Simulation summary

compound; case; method; remark; zinc-67 quadrupolar coupling C_Q [MHz]
amorphous InGaZnO4 cooled from the melt at 3 K/ps; Zn atom (bonded to 4 O at 1.97 to 2.03 Å), quenched structure 5, no defects; r2SCAN with semicore states; "such values missed their lab check; a learned potential made the glass"; 29.4